Calculated properties

DD-r2SCAN run on wurtzite GaN (P63mc), Be on Ga's site next to Mn on Ga's site, in its lowest form at each charge (remark: not checked against measurements) finished: relaxation volume in charge state -1 with the Fermi level at the valence band maximum = -5.0 Å³, ΔV_rel (q = -1, E_F = E_C) = -11.0 Å³, strain derivative of the defect formation energy, dE_f/dε, for biaxial tension in the (001) plane, q = -1, E_F at the VBM = 76 meV/%, strain derivative of the defect formation energy for uniaxial stress along [100] (tensile strain positive), charge state -1, E_F at the VBM, minimum over defect orientations = 23 meV/%, maximum strain derivative of the defect formation energy over orientations, uniaxial tension along [100], charge state -1, Fermi level at the VBM = 31 meV/%
r2SCAN+rVV10 run on GaAs(110) with Ga-OH and As-H surface groups, one on each top Ga and As atom, reaction O-H* + TiCl4 → O-TiCl3* + HCl (first ligand exchange), 1.35 nm² simulation cell finished: length of the newly formed Ti-O bond in the product = 1.71 Å
PBEsol run on diffusion of the Al self-interstitial along the (112)[1-10] symmetric tilt grain boundary in θ-CuAl2 (remark: not checked against measurements; the defect's lowest form includes an antisite, and might come apart) finished: ΔE_seg (reference: same defect in bulk CuAl2, negative = segregation favored) = -1.10 eV
RPBE on r2SCAN geometries run on aluminum (110) (clean starting surface, added oxygen coverage 17.8 nm⁻²), recoil ejection of O from the surface, momentum imparted along the outward normal to the topmost atom, O, held to the surface by 2 O-Al bonds, 0.90 nm² surface cell at 0 K (remark: the same calculation in r2SCAN missed its lab check on differences between elements' cohesive energies) finished: energy cost of removing a neutral oxygen atom with all atomic positions fixed = 8.43 eV